a 4-layer stack of GaSe in AbbA CaaC AbbA BccB stacking, sites lettered from the bottom, anions in capitals; rev-vdW-DF2 with spin-orbit coupling (remark: not checked against measurements); share of the conduction band minimum on layer 1 from the bottom: 22 %; share of the conduction band minimum on layer 2 from the bottom: 30 %; share of the conduction band minimum on layer 3 from the bottom: 28 %; share of the conduction band minimum on layer 4 from the bottom: 20 %